* Sc₆Se₂S₃ (C2/m), chlorine-for-sulfur substitution (ClS) (site 2 of 2), 1/9 substitution: LDA electronic density of states near the Fermi level (within about 0.4 eV) 0.600 states/eV per atom
* NbCo₂Te₃ (P2₁/m), neutral cobalt vacancy (VCo) (9-fold site), supercell size: 24 atoms: r2SCAN electronic density of states near the Fermi level (within about 0.4 eV) 0.513 states/eV per atom, spin polarization near the Fermi level -38.81 %, cell spin magnetic moment 8.378 μB, maximum local spin moment 1.677 μB
* Nb2MoN3 (P-6m2): r²SCAN+SOC electronic density of states near the Fermi level (within about 0.4 eV) 0.394 states/eV per atom
* TaW2 (I4/mmm): HISS electronic density of states near the Fermi level (within about 0.4 eV) 0.399 states/eV per atom
* CoFe (P6̄m2): WC electronic density of states near the Fermi level (within about 0.4 eV) 1.542 states/eV per atom, spin polarization near the Fermi level -28.65 %, maximum local spin moment 2.136 μB; vs experiment: CoFe (ordered CsCl type, Pm-3m): ordered moment 3.05 μB (for Fe, approximate)
* ω-WB₂: MS1 electronic density of states near the Fermi level (within about 0.4 eV) 0.256 states/eV per atom
* Pt₅AlSi (P4/mmm), neutral silicon vacancy (VSi), supercell size: 28 atoms: TM electronic density of states near the Fermi level (within about 0.4 eV) 0.640 states/eV per atom
* Ta₂W₅Mo (Pbam): rev-vdW-DF2 electronic density of states near the Fermi level (within about 0.4 eV) 0.428 states/eV per atom
* Pd₇Cu₄In (P1̄), neutral palladium-on-copper antisite defect (PdCu) (next to 3 Cu and 9 Pd), supercell size: 24 atoms: HSE06 (remark: doubtful: the average over energy may be far from the value at the Fermi level itself, and can even change the other way) electronic density of states near the Fermi level (within about 0.4 eV) 0.317 states/eV per atom
* CaNbSi₂O₇ (C2): r²SCAN+D3(BJ)-ATM electronic density of states near the Fermi level (within about 0.4 eV) 0.469 states/eV per atom
* ZrTaC2 (P3m1): r2SCAN electronic density of states near the Fermi level (within about 0.4 eV) 0.248 states/eV per atom
* TiMo₃Se₇Te (P1), sulfur-for-selenium substitution (SSe) (site 3 of 7), 1/14 substitution: r²SCAN+rVV10+SOC electronic density of states near the Fermi level (within about 0.4 eV) 0.344 states/eV per atom
* BaAg2Al2 (I4/mmm), neutral Ba vacancy, 25-atom cell: PBEsol electronic density of states near the Fermi level (within about 0.4 eV) 0.560 states/eV per atom
* LaPt3Al2 (Cmcm): rev-vdW-DF2 electronic density of states near the Fermi level (within about 0.4 eV) 0.449 states/eV per atom
* Mo₂C (P3̄1m), iron-for-molybdenum substitution (FeMo), 1/18 substitution: HSE06 electronic density of states near the Fermi level (within about 0.4 eV) 0.454 states/eV per atom, spin polarization near the Fermi level -2.58 %, cell spin magnetic moment 3.531 μB, maximum local spin moment 3.240 μB
* Zr6FeGa2 (P-62m), Pb substituting for Ga, 1 in 6: HISS electronic density of states near the Fermi level (within about 0.4 eV) 0.760 states/eV per atom
* BaAlGe (P63/mmc), La substituting for Ba (site 1 of 2), 1 in 16: WC electronic density of states near the Fermi level (within about 0.4 eV) 0.495 states/eV per atom
* Zr₂PdGe₂ (C2/m), neutral zirconium vacancy (VZr) (15-fold site), supercell size: 30 atoms: r²SCAN+D3(BJ) electronic density of states near the Fermi level (within about 0.4 eV) 0.472 states/eV per atom
* TaNb₁₄Sb (P4/mmm), neutral niobium vacancy (VNb) (site 5 of 5), supercell size: 32 atoms: AM05 electronic density of states near the Fermi level (within about 0.4 eV) 1.158 states/eV per atom
* Pt₂Sn₃ (P6₃/mmc), gallium-for-tin substitution (GaSn) (10-fold site), 16.7% Ga substitution: HSE06 electronic density of states near the Fermi level (within about 0.4 eV) 0.246 states/eV per atom
* Zr₃Ti₃Au₂ (Pmm2), neutral gold vacancy (VAu) (site 2 of 2), supercell size: 32 atoms: r²SCAN+D3(BJ)+SOC electronic density of states near the Fermi level (within about 0.4 eV) 1.055 states/eV per atom
* La₂Pd₃IrSn₄ (P4̄m2): r2SCAN electronic density of states near the Fermi level (within about 0.4 eV) 0.552 states/eV per atom
* Hf₇ZrN₈ (P1̄), oxygen-for-nitrogen substitution (ON) (site 3 of 4), 1/16 substitution: PBEsol electronic density of states near the Fermi level (within about 0.4 eV) 0.306 states/eV per atom
* La₉ScSn₂ (P4/mmm), neutral lanthanum vacancy (VLa) (site 4 of 4), supercell size: 24 atoms: r2SCAN electronic density of states near the Fermi level (within about 0.4 eV) 1.251 states/eV per atom
* Rb₂TcF₆ (P3̄m1), neutral rubidium vacancy (VRb), supercell size: 27 atoms: r2SCAN (remark: doubtful: the average over energy may be far from the value at the Fermi level itself, and can even change the other way) electronic density of states near the Fermi level (within about 0.4 eV) 0.963 states/eV per atom
* KBaTa2O6 (I4/mmm): HSE06 electronic density of states near the Fermi level (within about 0.4 eV) 0.154 states/eV per atom
* UBC (Cmcm), neutral hydrogen in an interstitial position (Hᵢ), supercell size: 24 atoms: BEEF-vdW electronic density of states near the Fermi level (within about 0.4 eV) 1.261 states/eV per atom
* CuBi₄Te₇ (P3̄m1), titanium-for-bismuth substitution (TiBi) (site 2 of 2), 1/12 substitution: r²SCAN+rVV10+SOC electronic density of states near the Fermi level (within about 0.4 eV) 0.460 states/eV per atom
* La₃Ga₆Si₅Ge (R3): PBEsol electronic density of states near the Fermi level (within about 0.4 eV) 0.372 states/eV per atom, LaGa₂Ge₂–LaGa₂Si₂ mixing energy (P3̄m1 endmembers as reference) -0.196 meV per atom
* Ti5Se4 (I4/m): HSE06 electronic density of states near the Fermi level (within about 0.4 eV) 0.530 states/eV per atom
* Zr₂TiPdNi₃P₄ (Pm): PBEsol electronic density of states near the Fermi level (within about 0.4 eV) 0.398 states/eV per atom, Zr₃PdNi₃P₄–Ti₃PdNi₃P₄ mixing energy (Pm endmembers as reference) 11.03 meV per atom
* Ba₃ScNb₂O₉ (P3̄m1), neutral oxygen vacancy (VO) (next to 1 Nb and 1 Sc), supercell size: 30 atoms: r2SCAN electronic density of states near the Fermi level (within about 0.4 eV) 0.280 states/eV per atom